Computed values

Crystal & Space group & System & Functional & Remark & Result \\
\hline
Pd$_4$SbSi & Pnma & - & r²SCAN & - & atomic volume 15.9 Å³/atom \\
As$_2$Ge$_2$Te$_5$ & P$\bar{3}$m1 & - & r2SCAN+rVV10 & - & atomic volume 27.3 Å³/atom \\
N$_6$Sc$_5$Ti(1 0 $\bar{1}$) & C2/m & - & r²SCAN & - & electron work function 2.55 eV \\
Cd$_{16}$MnN$_{32}$Si$_{15}$ & P1 & - & r²SCAN & - & theoretical density 5.92 g/cm^3; energy relative to competing phases 46 meV atom⁻¹; cohesive energy 4.48 eV per atom \\
CGaTa$_3$(1 3 0) & Cmcm & - & r²SCAN & - & surface energy per unit area 2.19 J/m^2 \\
Ag2HgSnSe2S2 & C2 & (100) surface & r2SCAN+rVV10 & - & IP 5.40 eV \\
Ba7CaPt8Te8O48 & P312 & (10-11) surface & r²SCAN & may be polar & surface energy per unit area 1.05 J/m^2 \\
As$_2$O$_2$Sr$_2$Zn$_3$ & I4/mmm & - & r²SCAN & - & elongation of the Wulff shape 1; Wulff shape flatness 1.22; area fraction of the dominant facet family in the Wulff shape 38 %; weighted surface energy γ̄ (Wulff shape) 0.749 J/m^2; 5 nm particle formation energy -1.385 eV per atom; particle sphericity from the Wulff construction 0.92 \\
sodium plumbite & P$\bar{1}$ & - & G0W0 with spin-orbit coupling & - & calculated energy gap 3.27 eV \\
CuHg$_2$InS$_4$ & Pmn2$_1$ & - & r2SCAN+rVV10 & - & rigidity modulus 19 GPa; Young's modulus (Y) 51 GPa \\
Ti2NbMo2 & R-3m & (12-35) surface & r²SCAN & - & electron work function 3.73 eV \\
As2DyNi3 & C2/m & - & r²SCAN & 4f moments left out & magnetic moment 0.00 μB/atom \\
La$_2$MoO$_6$ & I4$_1$/acd & - & r2SCAN+rVV10 & - & rigidity modulus 50 GPa; Young's modulus (Y) 131 GPa \\
Ga$_8$MnV & Pm$\bar{3}$m & - & r²SCAN & - & maximum atomic magnetic moment μ$_{max}$ 1.57 μB; magnetization 0.00 T; magnitude of the spin polarization at the Fermi level 0.00 %; E(lowest non-FM order) − E(FM) -101 meV per magnetic atom \\
LiPd$_2$Sb$_2$(10$\bar{1}$1) & P$\bar{6}$m2 & - & r²SCAN & - & surface energy per unit area 0.22 J/m^2 \\
K$_6$OTe$_2$ & P$\bar{3}$m1 & - & HSE & - & calculated energy gap 2.65 eV \\